DFT results

Crystal; Symmetry; Functional; Remark; V/N [Å^3/atom]
Mn5Mo2; #139; HSE03; doubtful; 16.9
ordered Sr0.5Ca0.5Te2; #125; PET-OMAD-S (machine-learned potential); -; 31.6